DFT results

According to r²SCAN, KLiSi2 in I41/acd has a magnetization M of 0.0 μ_B/atom.
At the r²SCAN level, monoclinic Sc6SeS4 in C2/m, No. 12 shows a magnetization M of 0.0 μ_B/atom.
According to r²SCAN, NiZnAl4 in P4/mmm has a magnetization M of 0.0 μ_B/atom.
At the r2SCAN+U level, tetragonal NiIn2O4 in P4_122, No. 91 shows a magnetization M of 0.0 μ_B/atom.
According to r²SCAN, rhombohedral Cu4Ga3 in R3m, No. 160 has a magnetization M of 0.0 μ_B/atom.
At the r2SCAN+rVV10 level, triclinic ZnIn3AsSe4 in P1, No. 1 shows a magnetization M of 0.0 μ_B/atom.
According to r2SCAN+rVV10, ZnSb2 in P43212 has a magnetization M of 0.0 μ_B/atom.
At the r2SCAN+U level, GaVO3 in R-3 shows a magnetization M of 0.0 μ_B/atom.